First-principles data

Re3B (space group Cmcm); r²SCAN; zz component of the B electric-field-gradient tensor in its principal axis system: -0.45 ×10²¹ V/m²; EFG asymmetry parameter η at the B site: 0.64; abs(CQ) for B: 0.442 MHz; max. NQR freq. (B): 0.236 MHz
Sr2Au3GaGe4 (space group P-4m2); r²SCAN; zz component of the Sr electric-field-gradient tensor in its principal axis system: 2.78 ×10²¹ V/m²; EFG asymmetry parameter η at the Sr site: 0.44; abs(CQ) for Sr: 20.5 MHz; max. NQR freq. (Sr): 3.37 MHz; zz component of the Ga electric-field-gradient tensor in its principal axis system: -5.75 ×10²¹ V/m²; EFG asymmetry parameter η at the Ga site: 0.00
HfZr3C2Te2 (space group P3m1); r²SCAN; zz component of the Hf electric-field-gradient tensor in its principal axis system: 8.05 ×10²¹ V/m²; EFG asymmetry parameter η at the Hf site: 0.00; abs(CQ) for Hf: 656 MHz; max. NQR freq. (Hf): 141 MHz
RbRa4F10 (space group I4/mmm); r²SCAN; zz component of the Rb electric-field-gradient tensor in its principal axis system: -1.90 ×10²¹ V/m²; EFG asymmetry parameter η at the Rb site: 0.00; abs(CQ) for Rb: 6.12 MHz; max. NQR freq. (Rb): 3.06 MHz
Fr2AsCl5 (space group I4mm); r2SCAN+rVV10; zz component of the Fr electric-field-gradient tensor in its principal axis system: 7.97 ×10²¹ V/m²; EFG asymmetry parameter η at the Fr site: 0.35; zz component of the As electric-field-gradient tensor in its principal axis system: -7.97 ×10²¹ V/m²; EFG asymmetry parameter η at the As site: 0.00; abs(CQ) for As: 59.9 MHz; max. NQR freq. (As): 30.0 MHz
Ba7PdAg4 (space group Cm); r²SCAN; zz component of the Pd electric-field-gradient tensor in its principal axis system: -1.30 ×10²¹ V/m²; EFG asymmetry parameter η at the Pd site: 0.77; abs(CQ) for Pd: 20.7 MHz; max. NQR freq. (Pd): 5.70 MHz
W3Ni2N (space group P4132); r²SCAN; zz component of the W electric-field-gradient tensor in its principal axis system: 22.4 ×10²¹ V/m²; EFG asymmetry parameter η at the W site: 0.63; zz component of the Ni electric-field-gradient tensor in its principal axis system: 0.08 ×10²¹ V/m²; EFG asymmetry parameter η at the Ni site: 0.00; abs(CQ) for Ni: 0.313 MHz; max. NQR freq. (Ni): 0.157 MHz
YAg4Al8 (space group I4/mmm); r²SCAN; zz component of the Ag electric-field-gradient tensor in its principal axis system: 1.78 ×10²¹ V/m²; EFG asymmetry parameter η at the Ag site: 0.81
SrPt4Ga2 (space group P42/mnm); r²SCAN; zz component of the Sr electric-field-gradient tensor in its principal axis system: -2.26 ×10²¹ V/m²; EFG asymmetry parameter η at the Sr site: 0.86; abs(CQ) for Sr: 16.7 MHz; max. NQR freq. (Sr): 2.61 MHz; zz component of the Ga electric-field-gradient tensor in its principal axis system: 8.75 ×10²¹ V/m²; EFG asymmetry parameter η at the Ga site: 0.10
Cs2Cu2NbTe4 (space group C222); r2SCAN+rVV10; zz component of the Cs electric-field-gradient tensor in its principal axis system: -5.23 ×10²¹ V/m²; EFG asymmetry parameter η at the Cs site: 0.08; abs(CQ) for Cs: 0.434 MHz; max. NQR freq. (Cs): 0.093 MHz; zz component of the Nb electric-field-gradient tensor in its principal axis system: -6.19 ×10²¹ V/m²; EFG asymmetry parameter η at the Nb site: 0.26
BaAuSn2As (space group Cmcm); r2SCAN+rVV10; zz component of the As electric-field-gradient tensor in its principal axis system: 29.9 ×10²¹ V/m²; EFG asymmetry parameter η at the As site: 0.05; abs(CQ) for As: 225 MHz; max. NQR freq. (As): 112 MHz
Ni3AgSi6 (space group R-3m); r²SCAN; zz component of the Ag electric-field-gradient tensor in its principal axis system: -10.2 ×10²¹ V/m²; EFG asymmetry parameter η at the Ag site: 0.00
Ca5Cu2Ag (space group I4/mcm); r²SCAN; zz component of the Cu electric-field-gradient tensor in its principal axis system: -2.25 ×10²¹ V/m²; EFG asymmetry parameter η at the Cu site: 0.33; abs(CQ) for Cu: 11.9 MHz; max. NQR freq. (Cu): 6.08 MHz; zz component of the Ag electric-field-gradient tensor in its principal axis system: -4.84 ×10²¹ V/m²; EFG asymmetry parameter η at the Ag site: 0.00
ZrSb (space group P63/mmc); r2SCAN+rVV10; zz component of the Zr electric-field-gradient tensor in its principal axis system: -3.46 ×10²¹ V/m²; EFG asymmetry parameter η at the Zr site: 0.00; abs(CQ) for Zr: 14.7 MHz; max. NQR freq. (Zr): 4.41 MHz
Na3YIn2O6 (space group C2/m); r²SCAN; zz component of the Y electric-field-gradient tensor in its principal axis system: 6.75 ×10²¹ V/m²; EFG asymmetry parameter η at the Y site: 0.07; zz component of the In electric-field-gradient tensor in its principal axis system: 3.89 ×10²¹ V/m²; EFG asymmetry parameter η at the In site: 0.08; abs(CQ) for In: 72.6 MHz; max. NQR freq. (In): 12.1 MHz
Pd6CuSb (space group P4/mmm); r²SCAN; zz component of the Cu electric-field-gradient tensor in its principal axis system: 1.02 ×10²¹ V/m²; EFG asymmetry parameter η at the Cu site: 0.00; abs(CQ) for Cu: 5.41 MHz; max. NQR freq. (Cu): 2.71 MHz; zz component of the Sb electric-field-gradient tensor in its principal axis system: -2.20 ×10²¹ V/m²; EFG asymmetry parameter η at the Sb site: 0.00
FePd9Bi2 (space group P4/mmm); r²SCAN; zz component of the Fe electric-field-gradient tensor in its principal axis system: -1.03 ×10²¹ V/m²; EFG asymmetry parameter η at the Fe site: 0.00; zz component of the Bi electric-field-gradient tensor in its principal axis system: 3.55 ×10²¹ V/m²; EFG asymmetry parameter η at the Bi site: 0.00; abs(CQ) for Bi: 36.2 MHz; max. NQR freq. (Bi): 6.04 MHz
Nb3Mn8Ga (space group R3m); r²SCAN; zz component of the Ga electric-field-gradient tensor in its principal axis system: -2.28 ×10²¹ V/m²; EFG asymmetry parameter η at the Ga site: 0.63; abs(CQ) for Ga: 9.42 MHz; max. NQR freq. (Ga): 5.02 MHz
VRh6Ge (space group P4/mmm); r²SCAN; zz component of the V electric-field-gradient tensor in its principal axis system: -2.17 ×10²¹ V/m²; EFG asymmetry parameter η at the V site: 0.00; abs(CQ) for V: 2.73 MHz; max. NQR freq. (V): 0.586 MHz; zz component of the Ge electric-field-gradient tensor in its principal axis system: 0.43 ×10²¹ V/m²; EFG asymmetry parameter η at the Ge site: 0.00
Ca3PdZn2 (space group Pnma); r²SCAN; zz component of the Pd electric-field-gradient tensor in its principal axis system: 5.41 ×10²¹ V/m²; EFG asymmetry parameter η at the Pd site: 0.42; abs(CQ) for Pd: 86.4 MHz; max. NQR freq. (Pd): 25.1 MHz
C17H19NO2 (space group P21); r2SCAN+rVV10; zz component of the N electric-field-gradient tensor in its principal axis system: -5.85 ×10²¹ V/m²; EFG asymmetry parameter η at the N site: 0.29; abs(CQ) for N: 2.89 MHz; max. NQR freq. (N): 2.38 MHz
YAg2SbS4 (space group P2/m); r²SCAN; zz component of the Y electric-field-gradient tensor in its principal axis system: 2.61 ×10²¹ V/m²; EFG asymmetry parameter η at the Y site: 0.16; zz component of the Sb electric-field-gradient tensor in its principal axis system: 1.14 ×10²¹ V/m²; EFG asymmetry parameter η at the Sb site: 0.88; abs(CQ) for Sb: 15.0 MHz; max. NQR freq. (Sb): 4.04 MHz
Tl3In2I5 (space group C2/m); r2SCAN+rVV10; zz component of the In electric-field-gradient tensor in its principal axis system: 0.183 ×10²¹ V/m²; EFG asymmetry parameter η at the In site: 0.53; abs(CQ) for In: 3.42 MHz; max. NQR freq. (In): 0.556 MHz
Mg5InGa (space group P4/mmm); r²SCAN; zz component of the In electric-field-gradient tensor in its principal axis system: 6.66 ×10²¹ V/m²; EFG asymmetry parameter η at the In site: 0.00; abs(CQ) for In: 124 MHz; max. NQR freq. (In): 20.7 MHz; zz component of the Ga electric-field-gradient tensor in its principal axis system: 5.66 ×10²¹ V/m²; EFG asymmetry parameter η at the Ga site: 0.00